Calculated properties

## hexagonal YAlO3 (P63/mmc)
AM05 results
remark: doubtful: it includes the strain energy of another functional's geometry
enthalpy of formation: -3.25 eV per atom
measured: YAlO3 (perovskite, Pnma): formation enthalpy -1813.4 kJ/mol (298 K)

## CuSeTeV (Pmm2)
DFT-PBEsol results
enthalpy of formation: -0.13 eV per atom

## B$_{3}$N$_{2}$P (C2/m)
r2SCAN+rVV10 results
remark: doubtful: it includes the strain energy of another functional's geometry
enthalpy of formation: -0.63 eV per atom

## PtNiSn2 (P-3m1)
DFT-PBE results
enthalpy of formation: -0.43 eV per atom

## ordered Ge$_{0.5}$Si$_{2.5}$N$_{4}$ (I$\bar{4}$)
DFT (LDA) results
enthalpy of formation: -1.18 eV per atom

## Cd6As3Sb (R-3m)
DFT-PBEsol results
enthalpy of formation: 0.13 eV per atom

## ordered Sn$_{0.5}$Ge$_{0.25}$Si$_{0.25}$ (R3m)
DFT-PBE results
enthalpy of formation: 0.18 eV per atom

## GaO$_{4}$Ta (Cmc2$_{1}$)
DFT (LDA) results
remark: doubtful: it includes the strain energy of another functional's geometry
enthalpy of formation: -2.55 eV per atom

## Ta3MoS7Se (P3m1)
PET-OMat-S (machine-learned potential) results
remark: doubtful: it includes the strain energy of another functional's geometry
enthalpy of formation: -0.95 eV per atom

## Ta2WMo3C6 (Cm)
DFT-PBE results
enthalpy of formation: -0.14 eV per atom

## TiNF (F-43m)
PET-MAD-S 1.6+D3(BJ) (machine-learned potential) results
enthalpy of formation: -2.09 eV per atom

## rutile SnO2 (P42/mnm)
DFT-PBE results
enthalpy of formation: -1.64 eV per atom
measured: formation enthalpy -580.7 kJ/mol (tetragonal, 298 K)

## NiPtSi (P3m1)
TPSS results
remark: doubtful: it includes the strain energy of another functional's geometry
enthalpy of formation: -0.51 eV per atom

## SbSmTe (P4/nmm)
DFT-PBE results
enthalpy of formation: -1.05 eV per atom

## Pb$_{3}$Si$_{5}$ (C222)
DFT (r2SCAN) results
enthalpy of formation: 0.42 eV per atom

## BaO$_{6}$PbSrZr (F$\bar{4}$3m)
DFT-PBEsol results
enthalpy of formation: -2.57 eV per atom

## CuS$_{2}$Y (Pnma)
optB88-vdW results
remark: doubtful: it includes the strain energy of another functional's geometry
enthalpy of formation: -1.51 eV per atom

## O$_{6}$PbSrZr$_{2}$ (Pmm2)
DFT-PBE results
enthalpy of formation: -2.96 eV per atom

## Re$_{3}$W (P4/mmm)
DFT-PBEsol results
enthalpy of formation: 0.21 eV per atom

## NbPtSe2Te2 (P3m1)
rev-vdW-DF2 results
enthalpy of formation: -0.44 eV per atom

## AlBrNNa (R3m)
PBE+D3(BJ) results
enthalpy of formation: -0.14 eV per atom

## Al$_{2}$AsN (P$\bar{4}$m2)
DFT (LDA) results
enthalpy of formation: -0.82 eV per atom

## Mg2LaTaO6 (C2/m)
revPBE results
remark: doubtful: it includes the strain energy of another functional's geometry
enthalpy of formation: -2.72 eV per atom

## AsInNSc (P3m1)
PET-OMAD-S (machine-learned potential) results
enthalpy of formation: -0.62 eV per atom

## GeNi$_{3}$PdSi (Pmma)
DFT-PBEsol results
remark: doubtful: it includes the strain energy of another functional's geometry
enthalpy of formation: -0.43 eV per atom

## C$_{2}$TaTi (R$\bar{3}$m)
PET-OMat-S (machine-learned potential) results
enthalpy of formation: -0.79 eV per atom

## Bi2STe2 (R3m)
PBE+D3(BJ) results
enthalpy of formation: -0.28 eV per atom

## CuO (P4/nmm)
DFT (r2SCAN) results
remark: doubtful: it includes the strain energy of another functional's geometry
enthalpy of formation: -0.57 eV per atom
measured: CuO (monoclinic, C2/c): formation enthalpy -157.3 kJ/mol

## CdMnTe$_{2}$ (P3m1)
SevenNet-0 (machine-learned potential) results
remark: not the ground state
enthalpy of formation: -0.30 eV per atom

## BeMg3O4 (Cm)
MACE-MPA-0 (machine-learned potential) results
enthalpy of formation: -2.69 eV per atom

## Ba$_{2}$Bi$_{3}$KO$_{9}$ (P$\bar{3}$m1)
WC results
enthalpy of formation: -1.63 eV per atom

## WTaSe4 (P-3m1)
DFT (r2SCAN) results
remark: doubtful: it includes the strain energy of another functional's geometry
enthalpy of formation: -0.73 eV per atom